| Crystal | Symmetry | Case | Method | Remark | Result | experimental value |
|---|---|---|---|---|---|---|
| orthorhombic BN | Fmm2 | (010) in-plane biaxial strain of +4.5% | rev-vdW-DF2 | - | energy relative to the unstrained structure 108.2 meV atom⁻¹; average in-plane stress (σxx + σyy)/2 (tensile > 0) 38.67 GPa | - |
| tetragonal PdMn | P4/mmm | - | DFT (PBEsol) | not the ground state | intraband plasma frequency ωp (E ∥ c) 7.154 eV; orientation-averaged ρλ product 10.34 10⁻¹⁶ Ω m²; in-plane ρλ product 13.43 10⁻¹⁶ Ω m²; ρ0λ along c 7.080 10⁻¹⁶ Ω m² | - |
| hexagonal HfSi2 | P6/mmm | - | DFT (PBEsol) | - | formation energy -0.24 eV atom⁻¹ | - |
| Bi2Te2Se | - | free-standing 2D crystal, -1% in-plane biaxial strain | r2SCAN+D3(BJ) | - | energy relative to the unstrained structure 1.797 meV atom⁻¹; mean in-plane 2D stress (positive = tensile) -0.866 N/m | - |
| monoclinic MnPbS2 | C2/m | - | PET-OMat-S (machine-learned potential) | - | atomic volume 21.9 Å³ per atom | - |
| monoclinic Sb4As3I3 | Cm | +1.5% uniaxial deformation along [001] | PBE+D3(BJ) | - | atomic volume 30.3 Å³ per atom | - |
| rutile SnO2 | P42/mnm | - | PET-MAD-S 1.6 (machine-learned potential) | without LO-TO splitting | highest Γ-point phonon frequency 760 cm^-1 | highest zone-centre phonon = 777 cm⁻¹ (rutile, single crystal, B2g mode) |
| rhombohedral ordered Ga0.5Al0.5Sb | R3m | (0001) in-plane biaxial strain of +2% | DFT-LDA | - | energy relative to the unstrained structure 8.429 meV atom⁻¹; average in-plane stress (σxx + σyy)/2 (tensile > 0) 2.300 GPa | - |
| Hf6GaPb | Pm-3 | - | MACE-MPA-0 (machine-learned potential) | - | formation energy -0.08 eV atom⁻¹ | - |
| tetragonal ZrMoO5 | I4mm | external pressure of 4 GPa | DFT-LDA | doubtful | conduction-band effective mass 0.39 m_e | - |
| trigonal LaScO3 | P3m1 | - | DFT (PBE) | doubtful: it includes the strain energy of another functional's geometry | formation energy -3.38 eV atom⁻¹ | - |
| ScOs2 | P63/mmc | +0.5% uniaxial strain along [1-100] | r2SCAN meta-GGA | doubtful: the k-mesh, or the interpolation on it, may be too coarse | energy relative to the unstrained structure 0.300 meV atom⁻¹; uniaxial stress (+ tensile, − compressive) 0.918 GPa | - |
| layered rock-salt NaInO2 | - | - | DFT (PBE) | - | formation energy -1.59 eV atom⁻¹ | - |
| trigonal Al3PAs2 | P3m1 | - | PBE0 | - | theoretical lowest direct bandgap 3.472 eV | - |
| KCd4P3 | R-3m | +1.5% biaxial strain in the (0001) plane | PET-OMAD-S (machine-learned potential) | without LO-TO splitting | highest Γ-point phonon frequency 273 cm^-1 | - |
| monoclinic Y2GeSiO7 | Pm | - | DFT (PBE) | - | atomic volume 13.7 Å³ per atom | - |